First-principles data

MS-PBEl predicts that Sn7Si5 (Pm) has a formation energy per atom of 0.2 eV atom⁻¹.
r2SCAN predicts that MnFe3 (Pmmn, No. 59) has a net magnetization of 2.7 μ_B/atom.
DSH predicts that SrB2S4 (R-3, No. 148) ((0001) biaxial strain, ε = +2%) has a theoretical energy band gap of 4.9 eV.
LDA predicts that GeBr4 (I-42m) (at 1.5 GPa) has an effective mass of electrons of 0.59 m_0.
PBEsol predicts that Au3Ag (I4/mmm) has a mean atomic volume of 17 Å³ per atom.
HSE06 predicts that Pb2CrWO6 (Fm-3m) (+0.8% uniaxial strain along [110]) has a maximum site-projected spin moment of 2.665 μ_B.
PBEsol predicts that BaCaIn2Bi4 (Imma) (on the lattice of BaCaMg2Bi4) (remark: doubtful) has an average DOS within approximately ±0.4 eV of the Fermi level of 0.624 states/eV per atom.
GAM gives Ni7Pd2 (P-31m, No. 162) an average DOS within approximately ±0.2 eV of the Fermi level of 1.914 states/eV per atom, a spin polarization near the Fermi level of -85.19 % and a maximum site-projected spin moment of 0.781 μ_B.